DFT results

α-cristobalite SiO2(101) slab bearing 4.9 single silanols (≡Si-OH) per square nanometer of surface, band of the Mo-O stretch of OH bonded to Mo (one mode per cell) at the reacting site after the step O-MoCl4* + H2O + H2O → O-MoCl3(OH)* + HCl + H2O (earlier: MoCl5 binds at O-H and loses Cl as HCl), in-plane cell area of 1.6 nm²
functional: rev-vdW-DF2
remark: such values missed their lab check in r2SCAN+rVV10; the product may have lower forms
harmonic frequency: 681 cm-1

aqueous cleavage of the Si-O bond of Si(OSi(OH)3)2(OH)-OSi(OH)3 (a cluster model of SiO2) by F⁻, 3 additional explicit water molecules, 1 M etchant, associative mechanism
functional: r2SCAN-D4/SMD//B3LYP-D4
remark: this method missed its lab check; the change with temperature is unreliable
common logarithm of the transition-state theory (TST) rate per bond per second in 1 molar etchant at 80 °C: 3.5

a single Mo adatom on Ta(110) with Ru in a quarter of its top layer
functional: r2SCAN+rVV10
remark: a lower site may have been missed; the added element's arrangement is assumed
nearest Ru neighbor distance at the minimum-energy binding site: 2.38 Å
height h at the preferred adsorption site, above the top atom of the clean surface: 1.31 Å
q_Bader at the most stable adsorption site: -0.38 e
adatom local spin magnetic moment, magnitude, by Hirshfeld analysis at the energetically most favourable site: 0.00 μB

vapor-phase conversion of Al(CH3)2Cl and Si2H6 into AlH(CH3)2 and SiH3SiH2Cl by exchange of ligands
functional: r2SCAN-D4//ωB97X-D3(BJ)
remark: not checked against measurements
molar reaction enthalpy ΔrH at T = 298 K: 90.6 kJ/mol

amorphous phase of In-Ga-Zn-O with 5:1:3 cation stoichiometry, O atom (bonded to 3 In and 1 Zn; 3.43 Å from the defect) at interstitial H (charge -1; as a hydroxyl; nearest metals Zn at 2.6 Å, In at 2.8 Å, In at 2.9 Å, In at 3.1 Å and In at 3.1 Å)
functional: LAK on r2SCAN geometries
remark: such values missed their lab check; a learned potential made the glass; metals trap two of the electrons, and in HSE06 such forms are almost never as stable as charge +1; includes a lasting rearrangement of the glass
nuclear quadrupole coupling constant C_Q of ¹⁷O: -2.14 MHz

Y-O cleavage reaction in the wet etch of Y silicate by aqueous HF2⁻ (model cluster Y(OH)2(H2O)-OSi(OH)3), pathway with the entering group first bound to the metal, at 1 M etchant with 3 more explicit waters
functional: ωB97M-V/SMD//B3LYP-D4
remark: this method missed its lab check; the metal has fewer neighbors than in many solids, so may react far more easily than its film; the metal may hold too few waters; ωB97M-V's barriers on metals are below measured ones; forms with a further bridge, which can be much lower, were left out
gas-phase electronic contribution to ΔG‡ at 25 °C: 29.4 kJ/mol
implicit solvation contribution to the free energy barrier at 25 °C: 17.0 kJ/mol
zero-point vibrational energy (ZPVE) contribution to the Gibbs energy of activation at 25 °C: -2.4 kJ/mol
thermal enthalpy component of the free energy barrier at 25 °C: -3.9 kJ/mol
-TΔS term in the Gibbs free energy barrier at 25 °C: 7.4 kJ/mol

Cu2O(100) with bridging OH at an areal density of 5.6/nm², standing in for copper's native oxide, bis(tert-butylimido)bis(dimethylamido)molybdenum adsorbed, A = 1.43 nm² per cell
functional: r2SCAN+rVV10
remark: not checked against measurements
adsorption energy for molecular (undissociated) adsorption, negative if favourable: -1.35 eV

loss of F⁻ from gaseous ZrF4(CO)⁻ to give ZrF3(CO)
functional: ωB97M-V//ωB97X-D3(BJ)
remark: not checked against measurements
energy of dissociation at 0 K: 4.24 eV

scandium-doped wurtzite GaN (50% of cation sites) with dopants filling consecutive basal planes in turn, fully relaxed Ga24Sc24N48 supercell
functional: DFT-PBEsol
remark: not checked against measurements
stiffened longitudinal acoustic velocity along c: 7.23 km s⁻¹

tetragonal (P42/nmc) Hf0.5Zr0.5O2, clamped to the polar phase's (101) plane at -3% biaxial strain, in its own lowest orientation, one quasi-random Hf16Zr16O64 cell
functional: r2SCAN+rVV10
remark: not checked against measurements
shortest axis of the pseudocubic unit cell: 4.889 Å
bpc (apc ≤ bpc ≤ cpc): 5.104 Å
max(apc, bpc, cpc): 5.221 Å

reaction W(Cp)* + O* → W(cyclo[CCHCHCHCH])* + OH* on W(110)
functional: r2SCAN+rVV10//rev-vdW-DF2
remark: this method puts whole depositions too far uphill
surface reaction energy ΔE, each adsorbate in its own cell: 0.92 eV

Ag dissolved interstitially in a-Si:H with 10% H, q = +1, midgap Fermi level, mean over the most stable site in each supercell
functional: DD-PBE0 on r2SCAN geometries
remark: not checked against measurements; a learned potential made the glass; the glass settled further in some cells
solution energy relative to a free Ag atom: -2.07 eV